Computed values

The band of the antisymmetric C-H stretch of CH3 bonded to N (the lower in wavenumber of 2 such; 4 modes per cell) at the reacting site before the step O-H* + O-Hf(C5H5)(NMe2)2* → (O)2Hf(C5H5)(NMe2)* + HNMe2 (earlier: HfCp(NMe2)3 binds at O-H and loses NMe2 as HNMe2) on a-SiO₂ (4.1 OH/nm²) (simulation cell of 1.5 nm²) was studied in r²SCAN+rVV10 (remark: such values missed their lab check in r2SCAN+rVV10; one small patch, and a learned potential made the glass), where its intensity-weighted average harmonic wavenumber equals 3012 cm-1, its anharmonic wavenumber estimated from a Morse potential equals 2856 cm-1 and its harmonic wavenumber ν̃ of the deuterated analogue (D instead of H) equals 2232 cm-1.
Within r²SCAN+rVV10, a gain peak (mostly the Ge-H stretch of GeH bonded to two Si) in the infrared difference spectrum (after less before, reacting groups only, field normal to the surface, 20 cm-1 line width) of the step H* + H* → H2(g) (with both atoms from the first of two neighbouring top atoms that aren't dimerised (SiH-H and GeH-H); each site atom also has an outer H) on hydrogen-terminated Si(001) 2×1 surface (simulation cell of 2.4 nm²) (remark: the product may have lower forms) is found to have a harmonic frequency ω of 2062 cm-1.